CHNC(CH₃)NC* + O* → CNC(CH₃)NC* + OH* step on the (111) surface of Ni by RPBE//rev-vdW-DF2 (remark: not checked against measurements) -> ΔE_rxn (species adsorbed separately) -0.67 eV
OH-terminated 4H-SiC(0001) (one OH per surface Si atom), reaction OH* + BuSH → SBu* + H2O (BuSH = butanethiol), 0.98 nm² cell by ωB97M-V//r2SCAN+rVV10 (remark: not checked against measurements; on the hexagonally stacked one of this polytype's two terraces) -> reaction energy to the adsorbed products, relative to the separated reactants 0.54 eV, reaction energy between isolated reactants and isolated products 0.84 eV, desorption energy of the gaseous by-product 0.31 eV
MoO₂Br₂* + H* → MoO₂Br* + HBr* step on the (321) surface of Mo by rev-vdW-DF2 (remark: this method puts whole depositions too far uphill) -> ΔE_rxn (species adsorbed separately) 2.12 eV
the reaction SiCH3* + H* → CH4* + Si* on Si-terminated IrSi(011) (axes b < a < c) by rev-vdW-DF2 (remark: not checked against measurements) -> ΔE_rxn (species adsorbed separately) 0.37 eV